First-principles data

When an As-on-O substitution in monoclinic ZrO₂ (charge +2, spin 1/2, on the O site with 3 Zr at a mean 2.09 Å, about C1 symmetry) is calculated with HSE (remark: this charge is never the stable one), the sum of As atomic spin populations is 0.52 electrons, the sum of O atomic spin populations is 0.32 electrons and the sum of Zr atomic spin populations is 0.17 electrons.

When a P-on-Ga substitution in zinc-blende GaAs (space group F4̄3m) (charge +1, spin 1/2, about C3v symmetry) is calculated with r²SCAN on HSE06 geometries, the sum of As atomic spin populations is 0.73 electrons, the sum of Ga atomic spin populations is 0.17 electrons and the sum of P atomic spin populations is 0.10 electrons.

When an As-on-Si substitution adjacent to a Ge-on-Si substitution in alpha-quartz SiO₂ (charge 0, spin 1/2, about C1 symmetry) is calculated with r²SCAN on HSE06 geometries (remark: this charge is never the stable one), the sum of As atomic spin populations is 0.36 electrons, the sum of Ge atomic spin populations is 0.00 electrons, the sum of O atomic spin populations is 0.64 electrons and the sum of Si atomic spin populations is 0.01 electrons.